LDA predicts that a (100)-oriented surface of ScCu3 (#139) (7.9 Å thick layer) has a density of states within about 0.2 eV of the Fermi energy of 0.610 states/eV per atom.

PBEsol predicts that a (010)-oriented surface of ordered W0.5Mo0.5 (#65) (11.2 Å thick layer) has a density of states within about 0.2 eV of the Fermi energy of 0.747 states/eV per atom.

RPBE+D3 predicts that a sheet of InSbTe3 (R3m) (3 layers) (remark: doubtful) has a density of states within about 0.2 eV of the Fermi energy of 0.141 states/eV per atom.

PBE gives TaNb2CN2 (#71) a density of states within about 0.2 eV of the Fermi energy of 0.420 states/eV per atom.

PBE gives a (101) film of TiH2 (about 8 Å thick, with F for the outermost H) a density of states within about 0.2 eV of the Fermi energy of 0.564 states/eV per atom.

PBEsol predicts that a (001)-oriented surface of WMo2 (#69) (13.3 Å thick layer) has a density of states within about 0.2 eV of the Fermi energy of 0.764 states/eV per atom.

PBE+D3(BJ) predicts that SnGe (Pmma) (remark: doubtful) has a density of states within about 0.2 eV of the Fermi energy of 0.098 states/eV per atom.

LDA predicts that a (11-20)-oriented surface of BiInAsSb (#160) (8.2 Å thick layer) has a density of states within about 0.2 eV of the Fermi energy of 0.377 states/eV per atom.

r2SCAN gives BaPbSO6 (F-43m) a density of states within about 0.2 eV of the Fermi energy of 1.319 states/eV per atom.

PBEsol gives a (110)-oriented surface of TiAu4 (#87) (9.1 Å thick layer) a density of states within about 0.2 eV of the Fermi energy of 0.756 states/eV per atom.

PBE predicts that ZnPb (Pm-3m) has a density of states within about 0.2 eV of the Fermi energy of 0.480 states/eV per atom and a mean Fermi velocity ⟨vF⟩ of 11.99 10⁵ m/s.

LDA gives a (100)-oriented surface of Ti3MoN2 (#44) (4.1 Å thick layer) a density of states within about 0.2 eV of the Fermi energy of 0.817 states/eV per atom.

r2SCAN gives a (10-11)-oriented surface of iron sesquioxide (#167) (5.8 Å thick layer) (remark: doubtful: the average over energy may be far from the value at the Fermi level itself, and can even change the other way) a density of states within about 0.2 eV of the Fermi energy of 0.358 states/eV per atom.

PBEsol gives potassium metal (#229) a density of states within about 0.2 eV of the Fermi energy of 0.751 states/eV per atom and a mean Fermi velocity ⟨vF⟩ of 8.254 10⁵ m/s.

PBEsol gives a (100)-oriented surface of MgPb (#51) (16.0 Å thick layer) (remark: doubtful: the cells may differ in a second way, such as a distortion that only some of them made, so their differences needn't come from the stated change) a density of states within about 0.2 eV of the Fermi energy of 0.400 states/eV per atom.

LDA predicts that Si2CGe (#160) has a density of states within about 0.2 eV of the Fermi energy of 0.197 states/eV per atom and a mean Fermi velocity ⟨vF⟩ of 7.823 10⁵ m/s.

r2SCAN predicts that PdNiGe (#129) has a density of states within about 0.2 eV of the Fermi energy of 0.168 states/eV per atom.

PBE gives a (100)-oriented surface of PdAg3 (#58) (10.0 Å thick layer) a density of states within about 0.2 eV of the Fermi energy of 0.349 states/eV per atom.

PBE gives a (001)-oriented surface of Ta2WSi6 (#21) (6.5 Å thick layer) a density of states within about 0.2 eV of the Fermi energy of 0.775 states/eV per atom.

PBE gives a (010)-oriented surface of CoNiSi2 (#26) (17.5 Å thick layer) a density of states within about 0.2 eV of the Fermi energy of 0.431 states/eV per atom.

PBE gives a film, in (100) orientation, of Pd2GaSb (slab thickness of about 7 Å, indexed in the ordered cell, Sb atoms nearest the surface replaced with Pb) a density of states within about 0.2 eV of the Fermi energy of 0.449 states/eV per atom.

PBE predicts that a (010)-oriented surface of HfZrNbN3 (#44) (4.5 Å thick layer) (remark: doubtful) has a density of states within about 0.2 eV of the Fermi energy of 0.459 states/eV per atom.

PBE predicts that a (100)-oriented surface of TiPd2Ag (#59) (4.6 Å thick layer) has a density of states within about 0.2 eV of the Fermi energy of 0.646 states/eV per atom.

PBE predicts that the (100) surface of NbMoAs2 (Imm2) (10.0 Å film) has a density of states within about 0.2 eV of the Fermi energy of 0.792 states/eV per atom.